Hf2RhCu (P4/mmm)
functional: PET-OMAD-S (machine-learned potential)
single-crystal elastic constant C44: 49.06 GPa
ν (Hill average): 0.414

SrPdAuSi2 (I-4m2), +2.4% strain along [110], no Poisson relaxation
functional: LDA (VWN)
DOS within ~0.2 eV of EF: 0.456 states/eV per atom

Hf2Sn2O (P4/mmm)
functional: BEEF-vdW
ΔEf: -0.7 eV/atom

MgCdZnTeO6 (R3)
functional: r2SCAN+D3(BJ)-ATM
ΔEf: -1.7 eV/atom

Sc4NSe3 (Cmmm)
functional: DFT-PBEsol
DOS within ~0.2 eV of EF: 0.398 states/eV per atom
arithmetic mean of the Voigt and Reuss shear moduli: 67.69 GPa
Hill Young's modulus EH: 167.2 GPa
ν (Hill average): 0.235
longitudinal sound velocity vl (polycrystalline): 6.178 km s⁻¹
polycrystalline transverse sound velocity: 3.637 km s⁻¹

RuAuZn2 (Fm-3m), fixed RuCuZn2 cell
functional: DFT-PBEsol
intrinsic resistivity at 300 K: 4 μΩ cm

Ba2SrRuO6 (I4/m), -1.5% isotropic strain within the (001) plane
functional: SOGGA11
remark: not the ground state
DOS within ~0.2 eV of EF: 0.560 states/eV per atom
spin polarisation in the vicinity of the Fermi level: 95.55 %
largest local magnetic moment (spin contribution): 1.248 Bohr magnetons
strain energy: 3.764 meV atom⁻¹
avg. in-plane stress (+ = tension): -2.107 GPa

spinel ZnGa2O4
functional: DFT-r2SCAN
ΔEf: -2.0 eV/atom

RbLi2F3 (I4/mmm)
functional: DFT-PBEsol
remark: without LO-TO splitting
highest optical phonon frequency at Γ: 461 cm-1

Hg2STe (P-4m2), +3% biaxial strain in the (001) plane, other dimensions held
functional: DFT-PBEsol
strain energy: 16.08 meV atom⁻¹
avg. in-plane stress (+ = tension): 2.717 GPa

MgZr3N (Pm-3m)
functional: MS2
DOS within ~0.2 eV of EF: 0.456 states/eV per atom

LaY2NC2 (P-3m1)
functional: DFT-PBEsol
ΔEf: -0.4 eV/atom

TaGaSeCl4 (C2)
functional: r2SCAN+rVV10
harmonic mean of the directional hole effective masses: 0.521 m0

Cs3RbPb4I12 (Pm)
functional: DFT-PBEsol
longitudinal sound velocity vl (polycrystalline): 2.004 km s⁻¹
polycrystalline transverse sound velocity: 1.083 km s⁻¹
elastic-constant Debye temperature TD: 102.5 K

RaSnO3 (Pm-3m)
functional: DFT-HSE06
remark: doubtful
harmonic mean of the directional hole effective masses: 1.065 m0

TaNi3 (Pm-3m)
functional: EAM (force field)
lowest zone-centre optic mode frequency (negative when imaginary): 157.1 cm-1